DFT results

crystal  theory  remark  result
amorphous 61.6Ga2O3·17In2O3·21.4ZnO  DFT-r2SCAN  a learned potential made the glass  static dielectric constant 13.8
35.2Al₂O₃·24.8Ta₂O₅·40HfO₂ glass  DFT-r2SCAN  a learned potential made the glass  static dielectric constant 13.8
amorphous Hf65Ta35 oxide  DFT-r2SCAN  a learned potential made the glass  static dielectric constant 18.9
amorphous La58Ba42 oxide  r2SCAN+rVV10  a learned potential made the glass  density 5.742 g/cm³; Young's modulus 50.5 GPa; mean coordination of the cations 5.74; mean bond length 2.537 Å; formation energy -3.31 eV/atom
Al₀.₇₈La₀.₂₂O₀.₈₇₉N₀.₄₁₄ glass  r2SCAN+rVV10  a learned potential made the glass  density 4.101 g/cm³; Young's modulus 138 GPa; mean coordination of the cations 4.82; mean bond length 2.067 Å; formation energy -2.68 eV/atom
43.2Ta₂O₅·16.8Al₂O₃·30.4WO₃·9.6TiO₂ glass  r2SCAN with HSE06's shift  a learned potential made the glass  calculated Tauc gap 4.30 eV; refractive index at 633 nm 1.979
C₇₉H₂₁ glass (at.%, 2.713 g/cm3)  r2SCAN+rVV10  a learned potential made the glass  Young's modulus 488 GPa; mean coordination 3.58; mean bond length 1.496 Å; formation energy 0.388 eV/atom; pressure 20 GPa
amorphous Al48Zr30Hf22 oxide  DFT-r2SCAN  a learned potential made the glass  static dielectric constant 15.9